Computed values

MgCdC2N4 (R-3m)
functional: HSE06
mean electron mass: 0.81 electron masses

trigonal La2Cu6In (P-3m1, no. 164)
functional: PET-MAD-S 1.6 (machine-learned potential)
remark: without LO-TO splitting
top optical phonon: 185 cm⁻¹